When Na₂SrMgBi₂ (P4̄m2, No. 115) is calculated with PBE0, the V/N is 34.7 A^3/atom.